Simulation summary

* PdRhY2 (P4/mmm, No. 123), lithium replacing palladium (Li_Pd), substituted fraction x = 1/8: DFT-PBEsol substitution energy 1.7 eV
* AgCu3In (P-1), (001) surface, 6.1 Å film: N12 work function 3.8 eV
* PdSn (P63/mmc), (10-10) surface, 14.1 Å film: DFT (LDA) density of states within about 0.2 eV of the Fermi level 0.546 states/eV per atom
* HfN4NbZr2(11-20) slab (R3m, No. 160), 4.8 Å thick: TM density of states within about 0.2 eV of the Fermi level 0.529 states/eV per atom
* Al2Ru3Ti (P4/mmm, No. 123), neutral ruthenium vacancy (V_Ru) (next to 8 Al), supercell size: 24 atoms: DFT (r2SCAN) mean outward shift of the defect site's first shell of neighbours 0.027 Å, largest shift of a host atom 0.042 Å
* Nb9Ta2(001) slab (C2/m, No. 12), 18.6 Å thick: HSEsol density of states within about 0.2 eV of the Fermi level 1.065 states/eV per atom
* rhombohedral CuLaO3, neutral copper vacancy (V_Cu), supercell size: 40 atoms: DFT (r2SCAN) density of states within about 0.4 eV of the Fermi level 0.209 states/eV per atom
* TiMoN (I41md), (110) surface, 7.4 Å film: DFT-PBEsol surface energy 3.0 J/m2